At the optB88-vdW level, Ag3 Nb1 S2 Se2 (space group Cmm2, #35) shows a calculated electronic band gap of 1.44 eV. At the HSE level, As2 Br1 Cl1 Mg2 S4 (space group Cm, #8) (at the lattice parameters of Mg2Sb2S4BrCl) shows a calculated electronic band gap of 1.83 eV. At the HSE level, In1 La2 Mg1 N1 (space group P4/mmm, #123) shows a calculated electronic band gap of 0.00 eV. At the HSE level, Sr2OI2 (space group Ibam) (+2% biaxial strain in the (100) plane, other dimensions held) shows a calculated electronic band gap of 4.28 eV. At the r2SCAN+D3(BJ) level, Al1 In3 Mg2 Se8 (space group R-3m, #166) shows a calculated electronic band gap of 1.42 eV. At the HSE level, hexagonal ZnS shows a calculated electronic band gap of 3.44 eV. Experiment gives ZnS (P63mc) a band gap of 3.91 eV (2H, 2 K, gap at Gamma). At the HSE level, CdHg5Te6 (space group P31m) shows a calculated electronic band gap of 0.24 eV. At the DD-RSH-CAM level, In1 O3 Sc1 (space group Imma, #74) (at the lattice parameters of YScO3) shows a calculated electronic band gap of 3.67 eV. At the HSE12s level, Hf1 Te1 (space group I4_1md, #109) (shear strain of +4.5% between the [110] and [001] directions) shows a calculated electronic band gap of 0.00 eV. According to PBE0, TiSeHI (space group R3m) has a calculated electronic band gap of 2.20 eV. At the SCAN level, double perovskite LiBa2ReO6 shows a calculated electronic band gap of 2.21 eV. At the HSE level, KLiSn2Br6 (space group R3) shows a calculated electronic band gap of 3.18 eV. At the r²SCAN level, Au1 Rb1 Se1 (space group Cmcm, #63) (at the lattice parameters of CsAuSe) shows a calculated electronic band gap of 2.06 eV. According to mBEEF, Fe2SnGe (space group Fm-3m) (on the lattice of Fe2AlGe) has a calculated electronic band gap of 0.00 eV. At the r²SCAN level, cubic perovskite YAlO3 shows a calculated electronic band gap of 3.41 eV. According to HSE, Cd1 Mg1 S2 (space group I4_1/amd, #141) has a calculated electronic band gap of 1.84 eV. At the HSE level, Ag1 Bi3 S6 (space group P-1, #2) (under uniaxial strain of -1.6% in the [010] direction) shows a calculated electronic band gap of 0.00 eV. At the M06-HF level, Mg1 S2 Se2 Zn3 (space group R3m, #160) shows a calculated electronic band gap of 7.74 eV. At the HSE level, Ag1 Mg1 Ru1 Zr1 (space group P4mm, #99) (at the lattice parameters of MgZrRuRh) shows a calculated electronic band gap of 0.00 eV. At the HSE12 level, Cd3 Rh1 Sc1 Zn1 (space group R3m, #160) (remark: doubtful: the gap is so narrow that the bands may be crossed or inverted) shows a calculated electronic band gap of 0.13 eV. At the r2SCAN+SOC level, Mg2 Pd1 (space group I4/mmm, #139) (at the lattice parameters of Ti2Pd) shows a calculated electronic band gap of 0.00 eV. At the DFT-LDA level, Cr3 Ge1 (space group Pm-3n, #223) (ε_biax = -2% in the (001) plane) shows a calculated electronic band gap of 0.00 eV. In experiments on unstrained Cr3 Ge1 (A15, Pm-3n), the band gap is 0 eV (a metal, no gap). According to HSE, Al3 As4 Ga5 Sb4 (space group Amm2, #38) (under uniaxial strain of +1.5% in the [100] direction) has a calculated electronic band gap of 0.84 eV. At the HSE level, Br5 In3 Na2 (space group C2/m, #12) shows a calculated electronic band gap of 2.52 eV. At the HSE level, As1 Bi1 P1 Sb1 Sc4 (space group P2/m, #10) shows a calculated electronic band gap of 0.00 eV. At the HSE level, Pt3C (space group R-3c) shows a calculated electronic band gap of 0.00 eV. At the B3PW91 level, B5N2P2As (space group I-4m2) (at 5 GPa) shows a calculated electronic band gap of 1.54 eV. According to HSE, Ba1 Ni1 O3 (space group P6_3mc, #186) (under uniaxial strain of +1.5% in the [11-20] direction) has a calculated electronic band gap of 3.25 eV. At the DFT-LDA level, Bi2 Pb1 S4 (space group R-3m, #166) (at the lattice parameters of CaBi2S4) shows a calculated electronic band gap of 0.30 eV. At the HSE level, C1 Hf2 N3 Ta2 (space group P4mm, #99) shows a calculated electronic band gap of 0.00 eV. At the HSE12s level, Er1 F1 Te1 (space group P4/nmm, #129) shows a calculated electronic band gap of 0.00 eV. According to AM05, Cs1 K3 S2 (space group P-4m2, #115) has a calculated electronic band gap of 2.21 eV.